{"compound": "amorphous Ga-Zn-O with Ga:Zn = 1:2", "system": "O atom (bonded to 1 Ga and 3 Zn at 1.87 to 2.10 Å), defect-free, quenched sample 7", "method": "HSE06 on r²SCAN geometries", "remark": "such values missed their lab check; a learned potential made the glass", "¹⁷O quadrupolar coupling constant C_Q [MHz]": -2.79}
{"compound": "rock-salt (B1) MgO in which 2 Mg are replaced by Hf and 2 Mg are removed, per 16 formula units", "system": "lowest arrangement found, stress-free, space group C2/m, pseudocubic axes a ≤ b ≤ c, single domain at 0 K and fixed strain", "method": "GGA-PBEsol", "remark": "the same calculation in r2SCAN+rVV10 missed its lab check; r2SCAN+rVV10 misses the rise in permittivity seen in real (Be,Mg)O films", "isotropic average of the static dielectric tensor": 13.1, "a-axis static dielectric constant": 10.8, "static dielectric constant along b": 14.2, "static dielectric constant along c": 14.2}
{"compound": "decomposition step of surface-bound cyclic CH(SiH₂)CHCHCHCH to cyclic CH(SiH)CHCHCHCH plus adsorbed H on Si/Ti-terminated Ti₅Si₃(0001)", "method": "harmonic transition-state theory on r²SCAN+rVV10//rev-vdW-DF2", "remark": "the same calculation in rev-vdW-DF2 missed its lab check on barriers; run without spin, with rev-vdW-DF2's change with spin added; the program warned about an electronic state; the barrier may be too low, as DFT didn't follow the whole path", "log10 k_fwd (s⁻¹) at 200 °C": 5.8, "log10 k_fwd (s⁻¹) at 300 °C": 7.2, "log10 k_fwd (s⁻¹) at 400 °C": 8.1, "log₁₀(k_−1/s⁻¹), reverse step, per site with θ = 1 for each reacting adsorbate, T = 300 °C": 0.3}
{"compound": "uncovered β-Ga₂O₃ (010) surface", "system": "ordered monolayer of the amine C6H7N (R-NH2 → RNH2*, R = phenyl), 1.46 molecules per nm², 1 per cell", "method": "r²SCAN+rVV10 on rev-vdW-DF2 geometries", "remark": "not checked against measurements; the uncoated surface has a lower, rebuilt form", "energy of reaction per attached molecule starting from the unfunctionalised substrate and the gas (negative if downhill) [eV]": -2.11}